First-principles data

| compound | case | theory | remark | result |
|---|---|---|---|---|
| gaseous ScCl3⁺ | doublet, cation of: scandium trichloride | ωB97X-D3(BJ) | - | shortest centre–ligand Sc–Cl bond distance 2.187 angstrom; max. central atom-ligand distance d(Sc-Cl) 2.335 angstrom; minimum bond angle θ(Cl–Sc–Cl) 69 deg; largest angle subtended at Sc by two Cl atoms 120 deg |
| F adsorbed on W(110) | 1.8 fluorine atoms per square nanometre, energetically most favourable site | rev-vdW-DF2 | this method missed its lab check on pure metals | adsorption energy (F taken from gaseous HF minus ½ H2, negative if exothermic) -1.23 eV |